DFT results

interstitial O at the Σ11 (113)[1-10] symmetric tilt grain boundary in L12 Al3Sc, areal solute density 1/1.11 nm⁻² by RPBE (remark: not checked against measurements) => ΔE_seg for the preferred segregation site, vs an interstitial site in bulk Al3Sc (<0 = bound) -0.98 eV
interstitial H at the coincidence interface of Al3Sc(111) with Si-terminated 3C-SiC(111), 1.16 nm² of interface per solute atom, surface cell ratio 4:13, relative rotation 13.9°, residual SiC strain 4.1% / 4.1% by DFT (PBEsol) (remark: not checked against measurements; an idealized interface, with no sites tried inside the SiC) => ΔE_seg for the preferred segregation site, vs an interstitial site in bulk Al3Sc (<0 = bound) -0.73 eV
interstitial F at the coincidence interface of Al3Sc(111) with two sheets of graphene, one solute atom per 0.87 nm², matched at 3:16 surface cells, rotated by 30°, graphene strained by 1.8% and 1.8% by RPBE+D4 (remark: not checked against measurements; an idealized interface, with no sites tried inside the graphene) => ΔE_seg for the preferred segregation site, vs an interstitial site in bulk Al3Sc (<0 = bound) -2.47 eV
interstitial C at the Al3Sc(111)/Ti-terminated TiN(111) coincidence interface, 0.87 nm² of interface per solute atom, surface cell ratio 1:4, relative rotation 0°, residual TiN strain -3.4% / -3.4% by r2SCAN meta-GGA (remark: not checked against measurements; an idealized interface, with no sites tried inside the TiN) => ΔE_seg for the preferred segregation site, vs an interstitial site in bulk Al3Sc (<0 = bound) -0.68 eV
H interstitial at the coincidence-lattice interface between Al3Sc(111) and Ti(0001), solute coverage 1 atom per 0.87 nm², 1:4 coincidence cell, 0° rotation, Ti strained -1.6% and -1.6% by r2SCAN meta-GGA (remark: not checked against measurements; an idealized interface, with no sites tried inside the Ti) => ΔE_seg for the preferred segregation site, vs an interstitial site in bulk Al3Sc (<0 = bound) -1.48 eV
interstitial carbon at the coincidence boundary between Al3Sc(111) and the Ta-terminated (0001) surface of WC-type TaN, most favourable interstitial site, a single solute atom per 0.87 nm², 1:4 in-plane cell ratio, misoriented by 0°, TaN strained -1.6%/-1.6% by r2SCAN meta-GGA (remark: not checked against measurements; an idealized interface, with no sites tried inside the TaN) => segregation energy, E_seg, with the solute at an interstitial site in bulk Al3Sc as reference (negative for attraction) -0.63 eV
C interstitial at the coincidence-site-lattice interface between Al3Sc(111) and O-terminated α-SiO2(0001) (quartz), 0.87 nm² of interface per solute atom, surface cell ratio 3:4, relative rotation 30°, residual SiO2 strain 1.7% / 1.7% by r2SCAN meta-GGA (remark: not checked against measurements; an idealized interface, with no sites tried inside the SiO2; the partner has distorted; a lower structure may exist) => ΔE_seg for the preferred segregation site, vs an interstitial site in bulk Al3Sc (<0 = bound) -1.42 eV
interstitial F at the metastable form of the coincidence interface of Al3Sc(111) with N-terminated wurtzite AlN(000-1), one solute atom per 1.16 nm², matched at 4:13 surface cells, rotated by 13.9°, AlN strained by 3.2% and 3.2% by r2SCAN meta-GGA (remark: not checked against measurements; an idealized interface, with no sites tried inside the AlN; the clean interface may be only metastable) => ΔE_seg for the preferred segregation site, vs an interstitial site in bulk Al3Sc (<0 = bound) -2.63 eV